Calculated properties

With rev-vdW-DF2, we obtain for wurtzite ZnO (space group P63mc) (remark: has imaginary modes) an energy difference E(F-43m) − E(this phase) of 0.006 eV per atom.